Computed values

hexagonal MgBaNH (space group P63mc, #186) by GGA-PBEsol => median optical transition energy 4.229 eV
Mg5La (space group P4/mmm) by r²SCAN => theoretical electronic band gap 0.00 eV
Eu3SnZnTe5 (space group R3m), +3% biaxial strain in the (0001) plane by GGA-PBEsol (remark: doubtful: the average over energy may be far from the value at the Fermi level itself, and can even change the other way) => near-Fermi-level density of states (DOS, window half-width ≈ 0.2 eV) 1.349 states/eV per atom, degree of spin polarisation around EF 91.70 %
tetragonal CuPt4CoRu2 (space group P4/mmm, #123), (001) plane strained biaxially by -1.5% by GGA-PBEsol => average in-plane normal stress (+ tensile, − compressive) -6.334 GPa
rhombohedral MnAgSe2 (space group R3m, #160) by BLYP => net magnetic moment μ 0.98 Bohr magnetons per atom
tetragonal SnAg2Mg (space group P4/mmm, #123) by WC => near-Fermi-level density of states (DOS, window half-width ≈ 0.2 eV) 0.321 states/eV per atom
orthorhombic PdHf2P (space group Cmcm, #63) by BEEF-vdW => near-Fermi-level density of states (DOS, window half-width ≈ 0.2 eV) 0.624 states/eV per atom
rhombohedral Sb3Se4 (space group R-3m, #166) by HSE06+D3(BJ) => near-Fermi-level density of states (DOS, window half-width ≈ 0.2 eV) 0.345 states/eV per atom
triclinic CrCa2P3 (space group P-1, #2), -3% biaxial strain in (001), no Poisson relaxation by LDA => theoretical electronic band gap 0.00 eV
tetragonal Zn4Co3Fe (space group P4/mmm, #123), +3% biaxial strain in (001), no Poisson relaxation by r²SCAN (remark: doubtful) => energy relative to the unstrained structure 19.39 meV per atom
Cu4Rh2NiAl7 (space group C2/m) by r²SCAN => cell volume per atom 12.9 A^3/atom
tetragonal Zn2Rh4HfLi (space group P4/mmm, #123) by PET-MAD-S 1.6 (machine-learned potential) => cell volume per atom 14.0 A^3/atom
tetragonal GaBN2 (space group P-4m2, #115), uniaxially strained by -1% along [110] by HSE06+BSE => n_BSE(589 nm) 2.389
orthorhombic ZnPdLa (space group Pnma, #62), uniaxially strained by +2% along [001] by GGA-PBEsol => near-Fermi-level density of states (DOS, window half-width ≈ 0.4 eV) 0.636 states/eV per atom, energy relative to the unstrained structure 0.824 meV per atom, applied uniaxial stress (σ > 0 for tension) 0.765 GPa
Cd3Hg2S3Te2 (space group I-4m2) by r²SCAN => cell volume per atom 29.3 A^3/atom
Cs3TaSe4 (space group I-42m) by HSE => conduction-band effective mass 0.85 m0